Computed values

When F₆Mn₂Ni (P3̄1m) is calculated with r2SCAN+U, the calculated density is 4.32 g/cc and the ΔE vs. competing phases is 50 meV per atom.